Co on Hf's site in HfAs2O7 in P21/c (in the growth that favours it most) was studied in r2SCAN with HSE06 band edges (remark: further charges may be stable), where its formation energy E_f of the defect with charge +2 for a Fermi level at the top of the valence band equals 2.19 eV, its formation energy E_f of the defect with charge +1 for a Fermi level at the top of the valence band equals 1.57 eV, its formation energy E_f of the defect with charge 0 for a Fermi level at the top of the valence band equals 2.64 eV, its formation energy E_f of the defect with charge -1 for a Fermi level at the top of the valence band equals 4.91 eV and its formation energy E_f of the defect with charge -2 for a Fermi level at the top of the valence band equals 8.69 eV.

Holes in Sr2ZnSi2O7 in P-421m was studied in HSE06 + SOC, where its maximum S²σ/τ at 300 K equals 6.7 ×10¹⁰ W/(m K² s), its maximum S²σ/τ at 600 K equals 15 ×10¹⁰ W/(m K² s) and its maximum S²σ/τ at 900 K equals 19 ×10¹⁰ W/(m K² s).

tetragonal Y3Pt2Zn in P4/mmm was studied in r2SCAN, where its EFG V_zz (Pt) equals -6.40 ×10²¹ V/m² and its EFG asymmetry parameter η at the Pt site equals 0.00.

Within r2SCAN with HSE06 band edges, F replacing O in triclinic BaV8O21 in P-1 (2i site, fractional coordinates 0.32, 0.69, 0.74, growth regime where this defect forms most readily) (remark: further charges may be stable) is found to have an energy of defect formation with the Fermi level at the gap centre of -1.23 eV.

Within r2SCAN, Ir-193 Moessbauer spectrometry of monoclinic Li5IrO6 in C2/m is found to have a nuclear quadrupole splitting of Ir of 0.79 mm/s, an EFG V_zz (Ir) of 5.10 ×10²¹ V/m² and an EFG asymmetry parameter η at the Ir site of 0.18.

Within r2SCAN, beta-Cu2V2O7 in C2/c is found to have an rms atomic displacement of copper per Cartesian direction at 0 K of 0.043 Å, an rms atomic displacement of vanadium per Cartesian direction at 0 K of 0.040 Å and an rms atomic displacement of oxygen per Cartesian direction at 0 K of 0.065 Å.

Within r2SCAN + SOC, monoclinic FeCoPd3 in P2_1/m is found to have a magnetocrystalline anisotropy K of 1.09 MJ/m³, a magnetic anisotropy ΔE of 0.23 meV per magnetic atom, an anisotropy field B_a of 2.6 T, a κ (magnetic hardness) of 1.12 and a theoretical (BH)_max of 217 kJ/m³.

Valence-band holes in orthorhombic Hf2CuGe4 in Cmcm was studied in r2SCAN + SOC (remark: The undoped crystal's own electrons and holes change the coefficient by 10 μV/K or more up to 10²¹ per cm³ at 300 K, up to 10²¹ at 600 K and up to 10²¹ at 900 K, and the second set's often at heavier doping and lower temperature too. Those values hang on the overlap, and on giving electrons and holes the same relaxation time), where its maximum S²σ/τ at 300 K equals 0.88 ×10¹⁰ W/(m K² s), its maximum S²σ/τ at 600 K equals 1.9 ×10¹⁰ W/(m K² s) and its maximum S²σ/τ at 900 K equals 3.1 ×10¹⁰ W/(m K² s).

Within r2SCAN, tetragonal Y3Pt2Au in P4/mmm is found to have an EFG V_zz (Pt) of -2.35 ×10²¹ V/m², an EFG asymmetry parameter η at the Pt site of 0.00, an EFG V_zz (Au) of 3.61 ×10²¹ V/m², an EFG asymmetry parameter η at the Au site of 0.00, a magnitude of the Au quadrupole coupling constant of 47.8 MHz and a highest NQR transition frequency for Au of 23.9 MHz.

rhombohedral Mg2Co3MnS8 in R-3m was studied in r2SCAN + SOC, where its magnetocrystalline anisotropy K equals -0.0046 MJ/m³ and its magnetic anisotropy ΔE equals -0.0069 meV per magnetic atom.

A vacant O site in monoclinic vanadium pentoxide (V2O5) in Cc (crystallographic site 4a located at 0.52, 0.16, 0.02) was studied in DD-RSH-CAM (remark: further charges may be stable), where its (2+/+) level relative to the valence band maximum equals 1.48 eV.

the P-43m Cu3TaS4(100)/C2/c Bi2Ti4O11(100) interface was studied in r2SCAN+rVV10, where its separation work equals 0.32 J m-2.

Al replacing Ti in tetragonal barium titanate in P4mm (under the most favorable growth conditions for the defect) was studied in r2SCAN with HSE06 band edges (remark: By its imaginary polar vibration the perfect crystal would distort at 0 K, and these numbers are for the undistorted form), where its energy of defect formation with the Fermi level at the gap centre equals 0.54 eV.

Within r2SCAN+rVV10 with HSE06 band edges, the R-3m Bi2Te3(0001)/Fm-3m Na2Se(111) heterojunction is found to have a valence band offset E_v(film) − E_v(substrate) of -0.17 eV and a conduction band offset E_c(film) − E_c(substrate) of -3.03 eV.

Gd replacing Ge in triclinic ordered GeSe0.875S0.125 in P-1 (2i site, fractional coordinates 0.33, 0.73, 0.63, growth regime where this defect forms most readily) was studied in r2SCAN+rVV10 with HSE06 band edges (remark: further charges may be stable), where its energy of defect formation with the Fermi level at the gap centre equals 1.36 eV.

orthorhombic Cs2CoAuI6 in Fmmm was studied in r2SCAN+U+rVV10, where its EFG V_zz (Au) equals -16.3 ×10²¹ V/m², its EFG asymmetry parameter η at the Au site equals 0.06, its magnitude of the Au quadrupole coupling constant equals 215 MHz and its highest NQR transition frequency for Au equals 108 MHz.

Within r2SCAN + SOC, monoclinic Nb2PdSe2S4 in C2/m (remark: The undoped crystal's own electrons and holes change the coefficient by 10 μV/K or more up to 10²¹ per cm³ at 300 K, up to 10²¹ at 600 K and up to 10²¹ at 900 K, and the second set's often at heavier doping and lower temperature too. Those values, of which some even have their sign reversed, hang on the overlap, and on giving electrons and holes the same relaxation time. r2SCAN can close a real gap) is found to have an intrinsic Seebeck coefficient at 300 K of -6 uV/K.

Within r2SCAN, monoclinic V2RuIr in P2_1/m is found to have a magnitude of the Ir quadrupole coupling constant of 131 MHz and a highest NQR transition frequency for Ir of 65.6 MHz.

orthorhombic Sr4CoHfO8 in Cmmm was studied in r2SCAN+U, where its antiferromagnetic ordering temperature equals 3.8 K, its mean-field critical temperature equals 5.2 K, its paramagnetic Curie temperature θ_p equals -4.3 K, its energy span of the magnon dispersion equals 3.1 meV, its maximum magnon velocity equals 2.1 km s⁻¹ and its magnon velocity (minimum) equals 0.84 km s⁻¹.

C replacing N in monoclinic Zr3O3N2 in Cm (Wyckoff 2a (0.09, 0, 0.18), at the chemical potential limit that most favors the defect) was studied in r2SCAN with HSE06 band edges (remark: further charges may be stable), where its formation energy E_f of the defect with charge +3 for a Fermi level at the top of the valence band equals -1.82 eV and its formation energy E_f of the defect with charge +2 for a Fermi level at the top of the valence band equals -0.03 eV.

Within r2SCAN, rhombohedral silver tantalate in R3c (temperature: 300 K) is found to have a phononic part of the thermal conductivity of 4.2 W/(m·K), an isotope-pure lattice thermal conductivity (LTC) of 4.2 W/(m·K), a phonon thermal conductivity for a grain size of 100 nm of 4.0 W/(m·K), a thermal diffusivity due to phonons of 1.5 mm²/s and a heat-capacity-weighted anharmonic phonon linewidth as a percentage of frequency of 5.3.

Within r2SCAN, monoclinic Cu2MnSnSe2S2 in C2 is found to have an rms atomic displacement of copper per Cartesian direction at 298 K of 0.137 Å, an rms atomic displacement of manganese per Cartesian direction at 298 K of 0.117 Å, an rms atomic displacement of tin per Cartesian direction at 298 K of 0.100 Å, an rms atomic displacement of selenium per Cartesian direction at 298 K of 0.105 Å and an rms atomic displacement of sulfur per Cartesian direction at 298 K of 0.105 Å.

CuAu(101) in contact with MoN(0001) was studied in r2SCAN+rVV10, where its equilibrium wetting angle θ_eq equals 63 °.

orthorhombic Ti2AuZn6 in Cmmm was studied in r2SCAN, where its EFG V_zz (Au) equals 7.63 ×10²¹ V/m² and its EFG asymmetry parameter η at the Au site equals 0.16.